Simulation summary

With GFN1-xTB (tight binding), we obtain for trigonal B₆N₃As₂P (P31m, No. 157) (remark: doubtful: the cell and its end members may not have kept one structure) an energy of mixing from B2NP and B2NAs in the P3m1 structure of 11.23 meV/atom.